Calculated properties

harmonic transition-state theory on r²SCAN+rVV10//rev-vdW-DF2 run on reaction Ru(C2H5)Cp(CO)2* → Ru(C2H5)Cp(CO)* + CO* on Ru(10-15) precovered with 11.8 H per nm², 1.69 nm² surface supercell (remark: the same calculation in rev-vdW-DF2 missed its lab check on clean surfaces' barriers; the saddle has no imaginary mode on a rigid slab; may be too fast, as any rise to the separated fragments isn't counted) finished: log10 k_fwd (s⁻¹) at 200 °C = 10.7, log10 k_fwd (s⁻¹) at 300 °C = 11.1, log10 k_fwd (s⁻¹) at 400 °C = 11.3, log10 of the probability of reaction per impinging gas molecule at 300 °C, provided the layer does not block it = 0.0
harmonic transition-state theory on rev-vdW-DF2 run on the reaction Ir(hfac)(CO)2* → Ir(hfac)(CO)* + CO* on Ir(111) precovered with 1.2 hfac per nm², 1.61 nm² cell, hfac: hexafluoroacetylacetonate (remark: this method missed its lab check on clean surfaces' barriers; may be too fast, as any rise to the separated fragments isn't counted) finished: log10 k_fwd (s⁻¹) at 200 °C = 8.5, log10 k_fwd (s⁻¹) at 300 °C = 9.1, log10 k_fwd (s⁻¹) at 400 °C = 9.6, log10 of the probability of reaction per impinging gas molecule at 300 °C, provided the layer does not block it = 0.0